We ran ωB97M-V//ωB97X-D3(BJ) on gaseous Si(O)MeCl (name: chloro(methyl)oxosilicon) and found that its cation relaxation energy (E_relaxed − E_neutral geometry) is -0.52 eV.
We ran r2SCAN+rVV10 on an inhibitor layer of 3-hexyne (bound by hexyne + H* → C6H11*) on Cu2O(100) with 5.6×10¹⁴ cm⁻² bridging OH (copper native oxide model) (1.43 nm² cell, 0.7 molecules per nm²) (remark: this layer may not form) and found that its E_HOMO − E_vac of the slab is -4.09 eV and its lowest unoccupied state of the slab, referenced to vacuum is -2.94 eV.
When interstitial O (O(i)) in c-BN (neutral) is calculated with r2SCAN + T-matrix and Boltzmann transport (remark: this method missed its lab check), the n_defect for a 10% reduction in κL at 300 K is 6.8e+18 cm⁻³ and the n_defect for a 50% reduction in κL at 300 K is 1.1e+20 cm⁻³.
We ran r2SCAN+rVV10 on GaN (wurtzite), Mg content 4.17% and Nb content 2.08% of cation sites (stress-free, one quasi-random Ga45Mg2NbN48 cell) (remark: not checked against measurements) and found that its c-axis longitudinal speed of sound under open-circuit conditions is 8.01 km/s.
We ran scalar-relativistic CCSD(T) on an isolated pair of neutral Na and Sn atoms (lowest electronic state found, relative to the separate atoms) (remark: not checked against measurements; the basis may hold a barely bound electron too tightly) and found that its interatomic potential at 0.2 Å is 9932.9 eV.
When Mg-doped polar orthorhombic Hf0.5Zr0.5O2 (Pca2₁) with Mg on 9.38% of cation sites and charge-compensating vacancies on 4.69% of O sites (stress-free, one quasi-random Zr15Hf14Mg3O61 cell) is calculated with r2SCAN+rVV10 (remark: not checked against measurements), the unit-cell parameter a is 5.200 angstrom, the b is 5.044 angstrom and the cell length c is 5.069 angstrom.
We ran r2SCAN on r2SCAN+rVV10 geometries on a C atom (bonded to 3 H and C) of intact adsorbed EtOH on bare monoclinic-phase HfO2 (001) substrate (coverage 0.95 per nm²) (remark: the surface is metastable, as it has a lower form; at best metastable, as a reacted form is lower) and found that its ground-state partial charge on C from Bader analysis is 0.04 e, its final-state Bader charge of C, including the core-hole charge is -1.11 e and its number of electrons gained by the adsorbate on core-hole formation from Bader analysis, which overestimates the charge transfer is 0.11.
When the O atom (of those within 4 Å) whose 1s level changes most at an O vacancy holding two H (charge 0) in amorphous In-Ga-Zn oxide (In:Ga:Zn = 3:1:1) is calculated with DFT (r2SCAN) (remark: such values missed their lab check; a learned potential made the glass), the mean magnitude of the ¹⁷O quadrupolar coupling constant C_Q over 4 sites is 4.20 MHz, the smallest absolute ¹⁷O NQCC (C_Q) of 4 oxygen sites is 2.74 MHz, the largest absolute ¹⁷O NQCC (C_Q) of 4 oxygen sites is 5.72 MHz and the 1σ dispersion in the magnitude of C_Q (e²qQ/h) for ¹⁷O over 4 sites is 1.47 MHz.
When H_i in a-In-Ga-Zn-O (In:Ga:Zn = 1:4:1) (charge -1, with H bonded to In at 1.80 Å, and 2.35 Å from the nearest O) is calculated with DFT (r2SCAN) (remark: a learned potential made the glass; this method's wavenumbers just missed their lab check), the largest harmonic wavenumber of the hydrogen vibrations is 1597 cm^-1 and the q_Bader(H) is -0.48 e.
When gaseous GeH2(CO)⁺ (doublet, cation of: carbonyldihydridogermanium) is calculated with ωB97X-D3(BJ), the zero-point vibrational energy is 0.595 eV, the lowest harmonic frequency is 240 cm^-1 and the highest harmonic frequency is 2347 cm^-1.
We ran r2SCAN+rVV10 on near-interfacial V_O in an amorphous Al2O3/InGaZnO4 bilayer, both layers amorphous (2.4 Å into the amorphous InGaZnO4 from interface 1, total charge 0, reaction: the O vacancy + H2 → 2 H on its cations) (remark: one path at one site in one model; the H2 is bound to the site; may include a change elsewhere in the stack; the start is hardly a minimum; the reactants have a lower arrangement; not checked against measurements) and found that its ETS − EIS is 0.01 eV and its reaction energy, ΔE is -1.51 eV.
We ran r2SCAN+rVV10 on the reaction [C2H3O2]* + MoCl5 → Cl* + [C2H3O2]MoCl4 at a full inhibitor layer of acetic acid (bound by AcOH + NH2* → C2H3O2* + NH3; 4.3 per nm²), less one molecule per cell, on a-Si3N4 with 4.3 NH2/nm² and 4.3 NH/nm² (1.16 nm² cell) (remark: not checked against measurements; its edge-sharing tetrahedra may be unusually reactive; its electronic state is in doubt; one patch of a glass that a learned potential made; the slab has a lower form) and found that its reaction energy to the adsorbed products, relative to the separated reactants is -0.28 eV.